Mg4LiB3N6 in Im-3m | r²SCAN | magnetic moment 0.0 μB/atom
TlF3 in C2, no spin | r2SCAN+rVV10 | calculated E_g^dir 1.88 eV